Computed values

We ran HSE06 (relaxed in HSE06) on substitutional F on the O site in amorphous In-Zn-O (In:Zn = 1:5) (on the site of a host O formerly bound to Zn (1.96 Å), Zn (1.99 Å), Zn (2.01 Å) and Zn (2.09 Å)) (remark: a learned potential made the glass; not checked against measurements; one site in one model; includes a lasting rearrangement of the glass) and found that its Fermi level, counted upwards from the conduction band minimum, at which the ion takes two electrons and parts into a neutral O vacancy and a distant ion (charge +1) is 0.90 eV.
We ran LAK on r²SCAN geometries on an O atom (bonded to 3 In; to 3 In and 1 Ga without the defect; 3.36 Å from the defect) at an O vacancy (charge 0; the missing O was bonded to 4 In; nearest metals In at 1.8 Å, In at 2.1 Å, In at 2.4 Å, In at 2.6 Å and In at 3.8 Å) in amorphous indium gallium zinc oxide with an atomic ratio of In:Ga:Zn = 3:1:1 (remark: such values missed their lab check; a learned potential made the glass) and found that its NQCC C_Q for ¹⁷O is 3.05 MHz.
When a C atom (bonded to 3 H and N; one of 8 alike) of intact adsorbed Sn(NMe2)4 on clean TiN(100) slab (coverage 0.86 × 10¹⁴ cm⁻²) is calculated with r²SCAN on r²SCAN+rVV10 geometries (remark: at best metastable, as a reacted form is lower; the hole is probably overscreened in this small cell), the final-state partial charge on C from Bader analysis, including the charge of the core hole is -0.81 e and the ΔN_Bader of the adsorbate (core-hole state minus ground state, overestimates charge transfer) is 0.63.
We ran collision-limit rate theory on PBE0-D3(BJ)//ωB97X-D3(BJ) on the gas-phase formation of Ti(NH2)4 and HI from Ti(NH2)3I and NH3 by protonolysis (remark: the same calculation in ωB97M-V missed its lab check on rates; no saddle was found, and the real rate may be far lower) and found that its log10 of an upper limit on the rate constant (cm³ molecule⁻¹ s⁻¹) at 100 °C in the high-pressure limit is -23.0, its log10 of an upper limit on the rate constant (cm³ molecule⁻¹ s⁻¹) at 200 °C in the high-pressure limit is -20.0, its log10 of an upper limit on the rate constant (cm³ molecule⁻¹ s⁻¹) at 300 °C in the high-pressure limit is -18.0 and its log10 of an upper limit on the rate constant (cm³ molecule⁻¹ s⁻¹) at 400 °C in the high-pressure limit is -16.6.
When the surface reaction Zn(C2H5)_ad → Zn_ad + C2H5_ad on Pt(111) is calculated with r²SCAN+rVV10//rev-vdW-DF2 (remark: the same calculation in rev-vdW-DF2 missed its lab check; no saddle, as the path falls straight to the products), the barrier along the proposed path, relative to the adsorbed reactant is 0.03 eV.
We ran transition-state theory on HSE06-D3(BJ)//r²SCAN+rVV10 on the reaction AsH2C(CH3)3(g) + CH3* → AsHC(CH3)3* + CH4(g) (exchange with a surface group; the molecule's H atom bonds to the surface group's C atom, and the rest of the molecule stays on the surface) at a surface Ga atom on otherwise clean GaAs(111)A-2×2 (neighbouring As capped by H, 1.66 nm² simulation cell) (remark: not checked against measurements) and found that its log k (base 10, s⁻¹) referenced to the adsorbed state, T = 400 °C is 4.3, its log k (base 10, s⁻¹) referenced to the adsorbed state, T = 550 °C is 5.8 and its log k (base 10, s⁻¹) referenced to the adsorbed state, T = 700 °C is 6.9.
We ran RPBE//rev-vdW-DF2 on HI* dissociation into H* and I* on CO-covered Ir(111) (CO coverage 7.8 nm⁻²) (in-plane cell area 1.03 nm²) (remark: the layer rearranges into a higher form than its reference, and a lower one may exist; the saddle is mainly another motion than the bond's breaking) and found that its transition-state energy relative to the separately adsorbed products is 1.63 eV.
When an O atom (bonded to 2 Ga and 1 Zn; 3.20 Å from the defect) at interstitial H (charge +1; as a hydroxyl; nearest metals Ga at 2.3 Å, Zn at 2.4 Å, Ga at 2.4 Å, Ga at 2.6 Å and Zn at 2.7 Å) in a-Ga-Zn-O (cation ratio Ga:Zn = 1:2) is calculated with r²SCAN (remark: such values missed their lab check; a learned potential made the glass), the NQCC C_Q for ¹⁷O is 5.33 MHz and the electric-field-gradient (EFG) asymmetry η is 0.31.
We ran PBEsol on the band of the rock of AsH2 bonded to Si (one mode per cell) at the reacting site after the step AsH3(g) → AsH2* + H* (at the two atoms of one dimer (bare Si and bare C)) on clean Si(001)-2×1 (2.4 nm² cell) (remark: not checked against measurements; the product may have lower forms) and found that its IR intensity per cell with the field normal to the surface is 0.0 km/mol.
When the bound O–vacancy pair, with the vacancy on the Ta site, in tantalum diboride in No. 191 (O coordinated by 2 B) is calculated with RPBE on rescaled r²SCAN geometries (remark: not checked against measurements; the real crystal is probably full of vacancies, unlike this ideal one), the interstitial O–vacancy binding energy without zero-point correction (positive = attractive) is 0.99 eV and the Eb(O–vacancy) for interstitial O (positive = bound, incl. r²SCAN ZPE) is 1.00 eV.
When Zn2SnO4 (P4122) with Cl replacing 3.12% of the O atoms, i.e. 1.5×10²¹ Cl atoms per cm³ (periodic array of neutral dopants, site beside 3 Zn and 1 Sn, at the undoped r2SCAN lattice, site symmetry 1, no SOC) is calculated with HSE06 on r²SCAN geometries (remark: this method missed its lab check), the shift of the absorption onset to higher energy on filling the rigid bands of the undoped host with as many electrons is 1.384 eV, the rigid-band conductivity effective mass of the pure host at the same free-electron density is 0.454 mₑ and the unscreened plasmon energy of the undoped host at matched electron density in the rigid-band approximation (RBA) is 2.17 eV.
We ran DD-PBE0 on HSE06 geometries on As on Ge's site next to As on Ge's site in rutile GeO2 in P42/mnm (charge +1, spin 1/2, about C2v symmetry, nucleus: As with 6 O at 1.88 to 2.01 Å, part of the defect and with the most spin) (remark: this charge is never the stable one; the isotropic part lacks core polarization) and found that its ⁷⁵As isotropic hyperfine coupling constant a_iso is 7864 MHz and its ⁷⁵As dipolar hyperfine coupling A_dip (A∥ = A_iso + 2A_dip) is 4.35 MHz.
When a free-standing (-111) slab of monoclinic (P21/c) ZrO2 with 6 cation layers (with 2 H2O taken up on each face, doped with 1 La for Zr and 1 interstitial H per 44 Å² cell, dopants in the outermost cation layer) is calculated with r²SCAN on r²SCAN+rVV10 geometries (remark: not checked against measurements), the solution energy E_sol referenced to h-La2O3, H2O and m-ZrO2 is -0.663 eV per La.
We ran a mean-field microkinetic model on optB88-vdW//rev-vdW-DF2 (worse than guessing on published processes) on thermal ALD of Ru on Ru(10-11) from Ru(acac)2(CO)2, then O2, then H2 (doses: 10 Pa for 2 s then 100 Pa for 10 s then 100 Pa for 10 s, with 5 s purges, acac: acetylacetonate) (remark: this model missed its lab check; the precursor already loosens a ligand as it lands; the model has no sink for the precursor's carbon, so any that stays limits growth; saturation is unsure, as dense layers rebuild the surface; self-limited growth) and found that its net Ru GPC at 100 °C is 1.2 atoms/nm², its net Ru GPC at 200 °C is 1.7 atoms/nm², its net Ru GPC at 300 °C is 2.4 atoms/nm² and its net Ru GPC at 400 °C is 2.9 atoms/nm².
When Sr5Sn4O13 in the Ruddlesden-Popper structure (fully relaxed, space group Cmc2_1, axes of the ideal Ruddlesden-Popper cell with a ≤ b) is calculated with PBEsol on r²SCAN+rVV10 geometries (remark: this method missed its lab check), the electronic dielectric constant along a is 4.29, the high-frequency dielectric constant along b is 4.29 and the high-frequency relative permittivity parallel to the c axis is 4.26.
When Si_Ga near the interface of the Si3N4-capped polar faces of Al0.25Ga0.75N (depth 1.5 Å in Al0.25Ga0.75N, interface 2 = N-polar (000-1) Al0.25Ga0.75N meeting Si3N4, 4 N nearest neighbours) is calculated with HISS (remark: one site in one model; shallow levels aren't counted), the charge state stable throughout the band gap of Al0.25Ga0.75N is 1 e.
We ran r²SCAN on an O atom (bonded to 2 Ga and 2 Zn; to 2 Ga and 1 Zn without the defect; 3.73 Å from the defect) at an O vacancy (charge +2; the missing O was bonded to 1 Ga and 3 Zn; nearest metals Ga at 2.1 Å, Zn at 2.7 Å, Zn at 2.8 Å, Zn at 2.9 Å and Ga at 3.2 Å) in a-Ga-Zn-O (cation ratio Ga:Zn = 1:1) (remark: such values missed their lab check; a learned potential made the glass; includes a lasting rearrangement of the glass) and found that its NQCC C_Q for ¹⁷O is -2.70 MHz and its electric-field-gradient (EFG) asymmetry η is 0.37.
We ran rev-vdW-DF2 + harmonic transition-state theory on fluorine diffusion from below toward the Mo(111) surface (1.9 fluorine atoms per square nanometer, reaching the best surface site from the best buried site no deeper than 2.15 Å) (remark: not checked against measurements) and found that its common logarithm of the first-order rate constant (s⁻¹) at 200 °C is 4.1, its common logarithm of the first-order rate constant (s⁻¹) at 300 °C is 5.6 and its common logarithm of the first-order rate constant (s⁻¹) at 400 °C is 6.6.
When 2H-phase MoTe2 (P63/mmc) with 1% Se-for-Te substitution (dopant concentration 2.6×10²⁰ cm⁻³) (bulk layered compound, periodic impurities in the neutral charge state, lattice vectors from r2SCAN+rVV10 before doping, SOC off) is calculated with r²SCAN on r²SCAN+rVV10 geometries (remark: not checked against measurements), the number of free charge carriers in the host bands per impurity atom is 0.00.
When a 5-atom Pd cluster on the bare TiC(100) surface (lowest-energy 3D or upright configuration) is calculated with r²SCAN+rVV10, the min. d(Pd–Pd), intracluster is 2.65 angstrom, the minimum distance to surface C atoms is 1.99 angstrom, the total Bader charge of the cluster is -0.86 e, the Hirshfeld net spin population N↑ − N↓ of the cluster is 0.0 μB and the adhesion energy relative to the free cluster frozen in its supported geometry (positive = bound) is 9.89 eV.
We ran HSE06 on a Ga vacancy with added 2 H near the interface of Al2O3 on As-terminated In0.5Ga0.5As(001) (5.4 Å deep in In0.5Ga0.5As, interface 1, top As-terminated In0.5Ga0.5As(001)/Al2O3 interface) (remark: one site in one model; this method missed its lab check) and found that its Fermi level position above the In0.5Ga0.5As VBM where the stable charge state changes between +1 and -1 is 0.03 eV.
We ran HSE06 on r²SCAN geometries on Si-site N in the core of the 90° Si-core Shockley partial in silicon carbide in No. 216 (Burgers vector 1/6⟨112⟩, line along ⟨110⟩, glide plane (111), core structure: glide set, with the double-period reconstruction, one defect per 12.3 Å of line) (remark: the same calculation in r2SCAN missed its lab check in Si; the core shifts or is rebuilt, so it depends on the defects' spacing) and found that its defect–dislocation binding energy at EF = EV + 0.64 eV, positive for attraction is 2.77 eV and its defect–dislocation binding energy at EF = EV + 2.23 eV, positive for attraction is 3.66 eV.
When SiH3(NiPr2)(ads) on clean Pd(111) (non-dissociative adsorption, θ = 0.95 nm⁻²) is calculated with r²SCAN+rVV10 (remark: this method missed its lab check; at best metastable, as a reacted form is lower in r2SCAN+rVV10), the adsorption energy E_ads (negative = exothermic) is -1.14 eV.
We ran r²SCAN with a full core hole on an O atom (neighbours Zn at 1.98 Å (which has 4 O), Zn at 2.00 Å (4 O), Zn at 2.16 Å (4 O), In at 2.20 Å (5 O); 1.61 Å from the defect) at an O vacancy (charge +2; the missing O was bonded to 1 In and 3 Zn; nearest metals Zn at 1.8 Å, Zn at 2.0 Å, In at 2.7 Å, Zn at 2.7 Å and In at 3.3 Å) in a-In-Zn-O (cation ratio In:Zn = 2:1) (spectral broadening 1 eV, measured ZnO peak used as the energy calibration standard) (remark: such values missed their lab check; a learned potential made the glass) and found that its oxygen K-edge photoabsorption onset (defined by σ reaching 0.25 Mb) is 531.82 eV, its centroid energy of the O K-edge absorption spectrum between 528 and 548 eV is 538.09 eV, its O K-edge XAS peak position (1st of 2 peaks) is 534.1 eV and its E_peak (O K-edge XAS, 2nd of 2 peaks) is 537.2 eV.